cubic PdF2 (space group Pa-3) by r²SCAN -> bulk modulus B0 117 GPa